Computed values

| compound | space group | system | functional | remark | result |
|---|---|---|---|---|---|
| β-silicon nitride | P63/m, hexagonal | substitutional C impurity at the Si site, defect charge of -2 | r2SCAN | such values missed their lab check | initial-state N 1s core-level shift ΔE_B with respect to the perfect crystal for the atom at 2.9 Å from the defect centre -0.82 eV; initial-state N 1s core-level shift ΔE_B with respect to the perfect crystal for the atom at 3.4 Å from the defect centre -1.01 eV; initial-state N 1s core-level shift ΔE_B with respect to the perfect crystal for the atom at 3.8 Å from the defect centre -1.27 eV |
| wurtzite aluminum nitride | P63mc, hexagonal | defect pair of a substitutional B impurity at the Al site and the N vacancy, defect charge of -1 | r2SCAN | such values missed their lab check | initial-state N 1s core-level binding-energy shift relative to the perfect crystal, averaged over 2 atoms 2.2 Å from the defect center 0.12 eV; initial-state N 1s core-level shift (CLS, binding-energy scale) from the perfect lattice for one atom in the shell 2.9 Å from the defect center, ranked 3rd of the shell's 3 site classes by decreasing value -1.83 eV; initial-state N 1s core-level shift (ΔBE) from pristine bulk for one atom in the shell 2.9 Å from the defect center, ranked 2nd of the shell's 3 site classes by decreasing value -0.68 eV; N 1s binding energy shift from the defect-free crystal in the initial-state approximation, for one atom 2.9 Å from the defect centre (highest value of 3 site types at this distance) -0.62 eV; initial-state N 1s core-level shift ΔE_B with respect to the perfect crystal for the atom at 3.1 Å from the defect centre -0.41 eV; initial-state N 1s core-level shift ΔE_B with respect to the perfect crystal for the atom at 3.2 Å from the defect centre -0.18 eV |
| wurtzite gallium nitride | P63mc, hexagonal | defect pair of a substitutional S impurity at the N site and a F interstitial defect, defect charge of 0 | r2SCAN | such values missed their lab check | initial-state ΔE_B(N 1s) w.r.t. perfect crystal (avg. of 2 atoms at r = 2.7 Å from defect center, lower-valued of 2 site types at this r) -0.35 eV; N 1s BE(defective) − BE(pristine), initial state only, 2-atom mean for the higher-valued of 2 kinds of site at 2.7 Å from the defect centre -0.23 eV; initial-state N 1s core-level shift ΔE_B with respect to the perfect crystal for the atom at 3.6 Å from the defect centre -0.46 eV; initial-state N 1s core-level binding-energy shift relative to the perfect crystal, averaged over 2 atoms 4.1 Å from the defect center 0.13 eV |
| c-boron nitride | - | native B interstitial, defect charge of +3 | r2SCAN | such values missed their lab check | initial-state N 1s core-level binding-energy shift relative to the perfect crystal, averaged over 4 atoms 1.5 Å from the defect center 3.47 eV; initial-state N 1s core-level binding-energy shift relative to the perfect crystal, averaged over 5 atoms 3.0 Å from the defect center 1.93 eV |